DFT results

## orthorhombic GaB3N2P2 (Pmm2)
rVV10 results
ΔEf: -0.1 eV per atom